Computed values

| Formula | Symmetry | Case | Functional | Minimum Al–As distance at maximum stress among atoms that are neighbors in the unstrained crystal [Å] | Maximum Al–As bond length at peak stress (bonds as defined in the unstrained crystal) [Å] |
|---|---|---|---|---|---|
| AlAs | F-43m | [111] tensile test at a constant confining pressure of 4 GPa, other stresses relaxed, stress and strain measured from the hydrostatically compressed state | DFT (r2SCAN) | 2.44 | 2.86 |